Calculated properties

Q: What does hybrid DFT (HSE06) give for Na2MgBr2Cl2 [I4/mmm]?
A: The enthalpy of formation is -1.8 eV/atom.

Q: What does rVV10 give for C6H18F2N2Pd [C2/m, monoclinic]?
A: The enthalpy of formation is -0.4 eV/atom.

Q: What does PET-OMat-S (machine-learned potential) give for HfZrTi2Pd4Cu4Al4 [I-42m]?
A: The enthalpy of formation is -0.6 eV/atom.

Task: estimate the DFT (r2SCAN) result for Mo4SiC2P [P-6m2, hexagonal].
Answer: enthalpy of formation -0.2 eV/atom

Q: What does DFT (PBEsol) give for HfZr3Co4 [Pmmm]?
A: The enthalpy of formation is -0.3 eV/atom.

Task: estimate the optB88-vdW result for LiVPtHg [F-43m, cubic].
Answer: enthalpy of formation -0.1 eV/atom

Task: estimate the MACE-MPA-0 (machine-learned potential) result for Ni5Sn2 [P4/mmm, tetragonal].
Answer: enthalpy of formation -0.1 eV/atom

Task: estimate the BLYP result for Rb2LiRhF6 [Fm-3m, cubic] (remark: doubtful: it includes the strain energy of another functional's geometry).
Answer: enthalpy of formation -2.6 eV/atom

Task: estimate the PET-OMat-S (machine-learned potential) result for Ru4Co2MnNi [Amm2, orthorhombic].
Answer: enthalpy of formation 0.1 eV/atom

Q: What does DFT-LDA give for chalcopyrite AgInSe2 [I-42d]?
A: The enthalpy of formation is -0.3 eV/atom.
In experiments on it, the formation enthalpy is -241.8 kJ/mol.

Q: What does PET-OMat-S (machine-learned potential) give for Nb4HgAlC2 [P-6m2, hexagonal]?
A: The enthalpy of formation is -0.4 eV/atom.

Q: What does SCAN give for TiGeO4 [P-4m2, tetragonal] (remark: doubtful: it includes the strain energy of another functional's geometry)?
A: The enthalpy of formation is -2.4 eV/atom.

Task: estimate the DFT (r2SCAN) result for V4WC4O [R-3m, rhombohedral].
Answer: enthalpy of formation -0.7 eV/atom

Q: What does rVV10 give for As2SeOBr2 [Pm, monoclinic]?
A: The enthalpy of formation is -0.6 eV/atom.

Q: What does LAK give for ordered Cd2Sn0.5Si0.5O4 [P2/m, monoclinic] (remark: doubtful: it includes the strain energy of another functional's geometry)?
A: The enthalpy of formation is -1.8 eV/atom.

Task: estimate the MACE-MPA-0 (machine-learned potential) result for Y2CuAgSe4 [Pm, monoclinic].
Answer: enthalpy of formation -1.2 eV/atom

Q: What does PET-OMat-S (machine-learned potential) give for Na2BaPb2Te4 [C2/m, monoclinic]?
A: The enthalpy of formation is -0.8 eV/atom.

Q: What does MACE-MPA-0 (machine-learned potential) give for Pb3SnSe3Te [Amm2, orthorhombic]?
A: The enthalpy of formation is -0.5 eV/atom.

Task: estimate the PET-OMat-S (machine-learned potential) result for MnRuCo3Ni3 [Amm2, orthorhombic].
Answer: enthalpy of formation 0.1 eV/atom

Task: estimate the DFT-LDA result for Ti2MnIr2NiAl2 [P-4m2, tetragonal] (remark: doubtful: it includes the strain energy of another functional's geometry).
Answer: enthalpy of formation -0.8 eV/atom

Task: estimate the DFT (r2SCAN) result for CuZrF6 [P-1].
Answer: enthalpy of formation -3.2 eV/atom

Task: estimate the DFT (r2SCAN) result for InBPAs [Pmn21, orthorhombic].
Answer: enthalpy of formation -0.1 eV/atom

Task: estimate the DFT (r2SCAN) result for AgLi2AcBi2 [P-3m1, trigonal].
Answer: enthalpy of formation -0.7 eV/atom

Q: What does hybrid DFT (HSE06) give for Ca3Ta2O3S4 [P63, hexagonal]?
A: The enthalpy of formation is -2.2 eV/atom.